Q: What does HSE06 give for a pair made of an interstitial H atom and a Nb substitutional on Hf in m-HfO2 (charge -1, spin 1/2, about C1 symmetry, nucleus: Hf with 7 O at 2.07 to 2.26 Å, 3.5 Å from the atom with the most spin) (remark: hardly checked against measurements for such a metal; the isotropic part lacks core polarization)?
A: The isotropic hyperfine coupling constant of ¹⁷⁷Hf is 7.33 MHz and the ¹⁷⁷Hf anisotropic hyperfine parameter b (A∥ = a + 2b) is -0.19 MHz.